Simulation summary

hydrogenated amorphous SiC with 42 atomic percent hydrogen (simulated as Si40C44H60), reaction Si-CH3 + H2 → Si-H + CH4 of one molecule with one Si-CH3 bond, at one 1.89 Å bond picked for a low transition state, with the attacked Si bonded to 3 C and 1 Si, and the leaving C to 3 H and 1 Si at angles of 107°, 107° and 119° to the bond by r²SCAN+rVV10 (remark: barely checked against measurements; the glass is a bond-switching model; other bonds change too; probably about 0.2 eV too low, to judge by coupled cluster on molecules) → transition-state energy (relative to the free gas and the empty glass) 2.62 eV, activation barrier (from the molecule's lowest state beside the bond) 2.30 eV
bare Al(111), C atom (in C2H6Ga; bonded to 3 H and Ga; one of 2 alike) of reacted GaMe3 (split into C2H6Ga (on Al) and CH3 (on Al)), coverage 0.91 per nm² by r²SCAN ΔSCF on r²SCAN+rVV10 geometries (remark: its lab check passed, but had no case like this; other products may be lower) → core-level C 1s binding energy (from the Fermi level, calibrated to one measured line) 283.40 eV
layered hexagonal (held flat) GaN with Sr on 12.5% of the cation sites and Ti on 12.5% of the cation sites, stress-free, one quasi-random Ga36Sr6Ti6N48 cell by r²SCAN+rVV10 → effective coordination number of Ga 3.6, mean bond length of Ga 1.964 Å, effective coordination number of Ti 4.2, mean bond length of Ti 1.984 Å, effective coordination number of Sr 4.7, mean bond length of Sr 2.393 Å
gaseous SnMeCl⁺, doublet, cation of: chloro(methyl)tin by ωB97X-D3(BJ) → Hirshfeld charge on the Sn atom 0.85 e, Hirshfeld charge on the methyl ligand 0.20 e, Hirshfeld charge on the Cl atom -0.05 e, Hirshfeld spin population on the Sn atom 0.49, Hirshfeld spin population on the methyl ligand 0.41, Hirshfeld spin population on the Cl atom 0.10
Ni on the Al site at the Σ5 (210)[001] symmetric tilt grain boundary of L1_2 Al3Sc, solute concentration per unit boundary area: 0.89 nm⁻² by r²SCAN (remark: not checked against measurements) → segregation energy from the same sort of site in bulk Al3Sc (negative if bound) (most stable site) -0.96 eV
a free-standing (201) film of 3 cation layers cut from antipolar orthorhombic (Pbca) ZrO2, indexed on a 10.1 × 5.3 × 5.1 Å cell, bare by PBEsol on r²SCAN+rVV10 geometries (remark: not checked against measurements; the film left that phase as it relaxed, and what it became depends on the search) → excess energy per surface area (mean of both faces, relative to the crystal) 1.301 J/m², energy relative to the bulk monoclinic (P21/c) phase 1060.5 meV per cation, magnitude of the difference between its faces' vacuum levels 0.00 eV
TiN(001)/m-HfO2(010)/TiN(001) (+3.7 O/nm²), Ti atom (bonded to 5 N at 2.06 to 2.13 Å; 2.2 Å from the defect's centre; 2.1 Å into the electrode from the electrode's outer plane) at an N vacancy (4.2 Å into the electrode from the electrode's outer plane) in a stack by LAK ΔSCF on r²SCAN geometries (remark: atoms' shifts narrowly missed their lab check; one small model of the interface) → core-level Ti 2p binding-energy shift (relative to the same atom without the defect) -0.31 eV
aqueous conversion of [Fe(CN)(H2O)5]²⁺ (octahedral, sextet, ligand bound by 1 C) to [Fe(HCN)(OH)(H2O)5]²⁺ (pentagonal bipyramidal, sextet, ligand bound by 1 N, protonated at C), balanced by liquid water; ligand, in any protonation state: cyanide by LC-ωPBE-D3(BJ)/SMD//B3LYP-D4 with no outer waters (remark: not checked against measurements) → standard Gibbs energy change at 25 °C 21.4 kJ/mol
dissociative electron attachment to gas-phase IrCl2Br2 yielding Br⁻ and IrCl2Br by CCSD(T)//ωB97X-D3(BJ) (remark: not checked against measurements; a ground state's spin is unsure) → thermochemical threshold energy at 0 K -1.58 eV
antipolar orthorhombic Pbca Hf0.5Zr0.5O2 with a samarium cation fraction of 6.25% and a compensating oxygen-vacancy concentration of 1.56% of O sites, stress-free, Hf15Zr15Sm2O63 SQS supercell, one configuration by r²SCAN+rVV10 (remark: not checked against measurements) → energy relative to the polar Pca21 phase -11.7 meV per formula unit
gas-phase dissociation Si(NMe2)(OH)⁺ → Si(OH) + NMe2⁺ by ωB97M-V//ωB97X-D3(BJ) (remark: not checked against measurements; a ground state's spin is unsure; the ion is taken intact, though it has a lower isomer) → dissociation energy at 0 K 4.55 eV
the gas-phase dissociative electron attachment e⁻ + OsMe3 → OsMe2⁻ + CH3 by r²SCAN-D4//ωB97X-D3(BJ) (remark: not checked against measurements) → thermochemical threshold energy at 0 K 1.73 eV
nickel monoaluminide (NiAl) (space group Pm-3m, #221), freestanding (111) thin film (t = 1.73 nm), conduction along [1-21] at 300 K, 21 layers of atoms, each face ending in aluminum by RPBE on rescaled r²SCAN geometries (remark: not checked against measurements) → ballistic conductance per width (Fermi level shifted by -0.2 eV) 16.7 G₀/nm, ballistic conductance per width (Fermi level shifted by -0.1 eV) 15.8 G₀/nm, ballistic conductance per width (Fermi level shifted by +0.1 eV) 17.3 G₀/nm, ballistic conductance per width (Fermi level shifted by +0.2 eV) 14.4 G₀/nm
bare Cu(111), reaction Ru(tmm)(CO)3 → Ru(CO)3* + tmm* (Ru(tmm)(CO)3 = tricarbonyl(trimethylenemethane)ruthenium) at a full inhibitor layer of 1-octanethiol (bound by OctSH → C8H17S* + ½ H2; 6.1 per nm²), 1.48 nm² cell, gas at 10 Pa by transition-state theory on optB88-vdW//r²SCAN+rVV10 (remark: not checked against measurements; from a constrained structure, not a true saddle; the inhibitors move aside, over an unknown barrier; with estimated vibrations) → log10 of the rate constant of the reaction from the adsorbed state in s⁻¹ (250 °C) -73.5
gas-phase dissociative electron attachment e⁻ + Mo(allyl)(CO)2 → Mo(allyl)(CO)⁻ + CO by PBE0-D3(BJ)//ωB97X-D3(BJ) (remark: not checked against measurements; a ground state's spin is unsure) → thermochemical threshold energy at 0 K 1.00 eV
cubic yttria, Mo(Y), site 8a, first shell 6 × O at 2.28 Å on average, μ_i = μ_i(elemental) by rev-vdW-DF2 with HSE06 band edges (remark: not checked against measurements) → formation energy with Fermi level in mid gap 5.49 eV, most stable charge with Fermi level in mid gap 2 e
amorphous oxide of In and Ga in the atomic ratio 2:1, In atom (with a share of the trapped electrons; neighbours O at 2.12, 2.18, 2.34 and 2.49 Å; nearest metal In at 2.79 Å; 3.41 Å from the defect) at interstitial H (charge -1; as a hydroxyl; nearest metals Ga at 2.4 Å, In at 2.4 Å, Ga at 2.4 Å, In at 2.7 Å and Ga at 2.7 Å) by r²SCAN (remark: such values missed their lab check, which had only other elements; a learned potential made the glass; the structure isn't a minimum in HSE06; metals trap two of the electrons, and in HSE06 such forms are almost never as stable as charge +1) → quadrupole coupling C_Q of ¹¹⁵In -461 MHz, field-gradient asymmetry η 0.10
SiCl3N(C(CH3)(NCH3))(CH3) adsorbed on Si-terminated IrSi(011) (axes b < a < c) by detailed balance with unit sticking on optB88-vdW//rev-vdW-DF2 (remark: the same calculation in rev-vdW-DF2 missed its lab check on binding energies; a lower, chelated state may have been missed) → log10 of the desorption rate constant in s⁻¹ (200 °C) 4.4, log10 of the desorption rate constant in s⁻¹ (300 °C) 7.0, log10 of the desorption rate constant in s⁻¹ (400 °C) 8.8
pseudomorphic Pd on Mo(100), 3 monolayers by r²SCAN+rVV10 (remark: the slab's magnetism may be an artefact) → work function 4.78 eV, shortest distance from the first layer to substrate Mo 2.66 Å, Bader charge per atom of the first layer -0.41 e, magnitude of the top layer's Hirshfeld spin moment per atom 0.01 μB, top layer's d-band centre relative to the Fermi level -1.56 eV
SiGe cluster model SiH(GeH3)2-H undergoing Si-H oxidation by H2O2 in water, microsolvated by 3 additional H2O, c(etchant) = 1 mol/L, oxidation in multiple steps by B3LYP-D4/C-PCM (remark: this method missed its lab check) → Gibbs energy rise at 25 °C (between the two points that set ωB97M-V's barrier) 137.9 kJ/mol
am-In2O3, In atom (neighbours O at 2.01, 2.07, 2.09, 2.13 and 2.61 Å; nearest metal In at 3.33 Å; 2.3 Å from the defect) at an O vacancy (charge +1; the missing O was bonded to 4 In; nearest metals In at 1.9 Å, In at 2.2 Å, In at 2.3 Å, In at 2.6 Å and In at 3.6 Å) by r²SCAN (remark: a learned potential made the glass; it may ionize in a larger cell; this form is never the stable one in HSE06) → net s spin on the atom (in its PAW sphere) 0.005 electrons, net p spin on the atom (in its PAW sphere) 0.002 electrons, net d spin on the atom (in its PAW sphere) 0.002 electrons
Σ51 (551)[1-10] symmetric tilt grain boundary in diamond-cubic Ge by r²SCAN (remark: from thin grains and few k-points, so it can be tenths of an eV off) → highest occupied level relative to the bulk valence band maximum -0.05 eV, lowest empty level relative to the bulk conduction band minimum -0.30 eV
Mg in place of one Nb atom 1.2 Å below the Si-terminated NbSi2(10-12) surface by RPBE on rescaled rev-vdW-DF2 geometries (remark: the same calculation in rev-vdW-DF2 missed its lab check on pure metals) → substitution energy (Mg taken from solid Mg, Nb returned to solid Nb) 1.17 eV, segregation energy (from the like site 4.1 Å deep, negative if this site is favored) -1.71 eV
clean W(110) surface, reaction [C2H3O2]* + Mo(MeCp)(CO)2(NO) → [C2H3O2]Mo(MeCp)(CO)(NO)* + CO (Mo(MeCp)(CO)2(NO) = dicarbonyl(methylcyclopentadienyl)(nitrosyl)molybdenum) at a full inhibitor layer of acetic acid (bound by AcOH → C2H3O2* + ½ H2; 7.4 per nm²), slab cell with a surface area of 1.48 nm² by optB88-vdW//r²SCAN+rVV10 (remark: not checked against measurements; an unconfirmed saddle) → transition-state energy (relative to the separated reactants) 1.07 eV, activation barrier (from the adsorbed state) 1.71 eV
nitrogen substituting for oxygen in amorphous indium zinc oxide with In:Zn = 1:5, O site, d(O–Zn) = 1.96, 1.98, 2.00 Å and d(O–In) = 2.23 Å in the defect-free cell by HISS (remark: a learned potential made the glass; not checked against measurements, and a related check on crystals missed; a single hole may be bound too weakly; one site in one model) → effective correlation energy U 0.54 eV
aluminum oxide (Al2O3), lattice O atom given an initial recoil energy, corundum structure, PKA coordinated by 4 Al, 190-atom supercell at 0 K, recoil direction [1 -0.64 -0.36 -0.5], 54° from the direction to a bonded neighbor, impact parameter 0.7 Å with the O atom 2.6 Å ahead, single trajectory, PKA energy 32.6 eV by r²SCAN molecular dynamics → distance of the struck atom from its site (at 27.57 fs) 3.52 Å, distance of the struck atom from its site (at 42.26 fs) 3.82 Å, distance of the struck atom from its site (at 63.42 fs) 3.47 Å, distance of the struck atom from its site (at 94.04 fs) 2.51 Å, distance of the struck atom from its site (at 139.54 fs) 2.55 Å, distance of the struck atom from its site (at 210.79 fs) 2.71 Å
c-boron nitride, nearest-neighbor Va(B)–Va(N) pair, charge -1, spin 1/2, about Cs symmetry, nucleus: B with 4 N at 1.47 to 1.59 Å, 3.05 Å from the atom with the most spin, mean of 2 alike by HSE (remark: in a test radical the isotropic part was over 25% off the all-electron value) → principal ¹¹B hyperfine value (smallest in size) -2.17 MHz, principal ¹¹B hyperfine value (middle in size) -4.11 MHz, principal ¹¹B hyperfine value (largest in size) -4.78 MHz, core-polarization part of the isotropic ¹¹B hyperfine coupling 0.38 MHz
carbon-doped oxide (SiCOH) with two CH3 for every three Si (amorphous Si27C18O45H54 model), reaction Si-CH3 + H2S → Si-SH + CH4 of one molecule with one Si-CH3 bond, single typical site: bond length 1.83 Å, Si under attack with 3 O and 1 C neighbors, departing C with 3 H and 1 Si neighbors and angles to the bond of 109°, 110° and 113° by r²SCAN on r²SCAN+rVV10 geometries (remark: barely checked against measurements; the glass is a bond-switching model; other bonds change too; probably about 0.2 eV too low, to judge by coupled cluster on molecules) → transition-state energy (relative to the free gas and the empty glass) 2.46 eV, activation barrier (from the molecule's lowest state beside the bond) 2.60 eV
amorphous InGaZnO4 with 6.9 OH per nm², C atom (bonded to 3 H and Al; C-Al 1.97 Å) of intact adsorbed AlMe3, coverage 0.86 per nm² by r²SCAN+rVV10 (remark: one small patch, and a learned potential made the glass; the surface is metastable, as it has a lower form; at best metastable, as a reacted form is lower) → shortest bond length C-H 1.09 Å, longest bond length C-H 1.10 Å, height above the adsorbate-free surface's top heavy atom 3.1 Å
2H-aluminum nitride, Si(Al), charge 0, spin 1/2, about Cs symmetry, nucleus: Al with 4 N at 1.88 to 1.91 Å, 5.22 Å from the atom with the most spin, mean of 2 alike by r²SCAN on HSE06 geometries (remark: this charge is never the stable one) → quadrupole coupling eQVzz/h of ²⁷Al 2.29 MHz, net spin on the atom (in its Voronoi cell) 0.009 electrons
SiF4 on the Si-terminated (111) surface of NiSi2 by optB88-vdW//rev-vdW-DF2 (remark: the same calculation in rev-vdW-DF2 missed its lab check on binding energies) → harmonic free energy of adsorption at 10 Pa (200 °C) 0.80 eV, harmonic free energy of adsorption at 10 Pa (300 °C) 1.01 eV, harmonic free energy of adsorption at 10 Pa (400 °C) 1.21 eV
3-hexyne adsorbed on Si(100)-(2×1), with one OH and one H on each dimer, and every OH on the same side of the row, coverage 0.85 per nm², intact by HSE06-D3//r²SCAN+rVV10 (remark: not checked against measurements; at best metastable, as a reacted form is lower in r2SCAN+rVV10) → adsorption energy (negative if bound) -0.67 eV